- Pd<sub>2</sub>Au<sub>3</sub>In intermetallic in Fddd, #70: DFT (r2SCAN) CIE 1976 lightness 79, CIE 1976 a* coordinate 2, CIELAB b* 9, C*<sub>ab</sub> 9
- W<sub>2</sub>Rh<sub>4</sub>Pt<sub>3</sub> intermetallic in C2/m, #12: DFT (r2SCAN) CIE 1976 lightness 85, CIE 1976 a* coordinate 1, CIELAB b* 1, C*<sub>ab</sub> 1
- AgAu5Al in P4/mmm: DFT (r2SCAN) CIE 1976 lightness 92, CIE 1976 a* coordinate -1, CIELAB b* 15, C*<sub>ab</sub> 16
- LaGa<sub>2</sub>Al intermetallic in C2/m, #12: DFT (r2SCAN) CIE 1976 lightness 79, CIE 1976 a* coordinate 1, CIELAB b* -1, C*<sub>ab</sub> 1
- Y<sub>4</sub>GeBi<sub>2</sub>Se in P2/m, #10: r2SCAN+rVV10 CIE 1976 lightness 66, CIE 1976 a* coordinate 3, CIELAB b* 1, C*<sub>ab</sub> 3
- La<sub>8</sub>GeBi<sub>3</sub>Te<sub>4</sub> in R-3m, #166: r2SCAN+rVV10 CIE 1976 lightness 64, CIE 1976 a* coordinate -1, CIELAB b* -2, C*<sub>ab</sub> 2
- NiRh<sub>2</sub>Pd intermetallic in P4/mmm, #123: DFT (r2SCAN) CIE 1976 lightness 89, CIE 1976 a* coordinate -1, CIELAB b* 2, C*<sub>ab</sub> 2
- Ca2MgIr2Sn3 in Cm: DFT (r2SCAN) CIE 1976 lightness 72, CIE 1976 a* coordinate 0.00, CIELAB b* 2, C*<sub>ab</sub> 2
- Sr<sub>2</sub>NiZn<sub>3</sub>Ga<sub>4</sub> intermetallic in P-4m2, #115: DFT (r2SCAN) CIE 1976 lightness 80, CIE 1976 a* coordinate 7, CIELAB b* 3, C*<sub>ab</sub> 7
- LaPtAl<sub>2</sub> intermetallic in Cmcm, #63: DFT (r2SCAN) CIE 1976 lightness 80, CIE 1976 a* coordinate -1, CIELAB b* 5, C*<sub>ab</sub> 6
- CrIr<sub>3</sub> intermetallic in P6<sub>3</sub>/mmc, #194: DFT (r2SCAN) CIE 1976 lightness 84, CIE 1976 a* coordinate -2, CIELAB b* -3, C*<sub>ab</sub> 4
- Cu<sub>4</sub>Au<sub>4</sub>Zn intermetallic in I4/mmm, #139: DFT (r2SCAN) CIE 1976 lightness 85, CIE 1976 a* coordinate 5, CIELAB b* 15, C*<sub>ab</sub> 16
- MgTa<sub>2</sub>Pt<sub>9</sub> intermetallic in P4/mmm, #123: DFT (r2SCAN) CIE 1976 lightness 80, CIE 1976 a* coordinate 2, CIELAB b* -4, C*<sub>ab</sub> 5
- Zr<sub>4</sub>Al<sub>2</sub>CN in P-3m1, #164: DFT (r2SCAN) CIE 1976 lightness 75, CIE 1976 a* coordinate 0.00, CIELAB b* -2, C*<sub>ab</sub> 2
- Ag12Zn3In in P4/mmm: DFT (r2SCAN) CIE 1976 lightness 93, CIE 1976 a* coordinate -1, CIELAB b* 4, C*<sub>ab</sub> 4
- Zr<sub>3</sub>Ir intermetallic in I-42m, #121: DFT (r2SCAN) CIE 1976 lightness 81, CIE 1976 a* coordinate -1, CIELAB b* 6, C*<sub>ab</sub> 6
- Y<sub>2</sub>Zn<sub>3</sub>Ga<sub>4</sub>Al intermetallic in P-4m2, #115: DFT (r2SCAN) CIE 1976 lightness 81, CIE 1976 a* coordinate -3, CIELAB b* 2, C*<sub>ab</sub> 4
- Y3Rh4Ge4 in Immm: DFT (r2SCAN) CIE 1976 lightness 74, CIE 1976 a* coordinate 8, CIELAB b* -1, C*<sub>ab</sub> 8
- lanthanum telluride La<sub>4</sub>Te<sub>7</sub> in P-42m, #111: r2SCAN+rVV10 CIE 1976 lightness 60, CIE 1976 a* coordinate 1, CIELAB b* -10, C*<sub>ab</sub> 10
- TiNiCu intermetallic in Pnma, #62: DFT (r2SCAN) CIE 1976 lightness 77, CIE 1976 a* coordinate -1, CIELAB b* -5, C*<sub>ab</sub> 5
- Ca<sub>4</sub>ZnGa<sub>3</sub> intermetallic in Pmm2, #25: DFT (r2SCAN) CIE 1976 lightness 79, CIE 1976 a* coordinate 9, CIELAB b* 2, C*<sub>ab</sub> 9
- Sc<sub>8</sub>AsP<sub>3</sub>Se<sub>4</sub> in R-3m, #166: DFT (r2SCAN) CIE 1976 lightness 60, CIE 1976 a* coordinate -1, CIELAB b* -6, C*<sub>ab</sub> 6
- titanium gold carbide Ti<sub>5</sub>Au<sub>2</sub>C<sub>3</sub> in R-3m, #166: DFT (r2SCAN) CIE 1976 lightness 75, CIE 1976 a* coordinate 0.00, CIELAB b* 1, C*<sub>ab</sub> 1
- Mg8Pt2Cu in C2/m: DFT (r2SCAN) CIE 1976 lightness 90, CIE 1976 a* coordinate -2, CIELAB b* 5, C*<sub>ab</sub> 5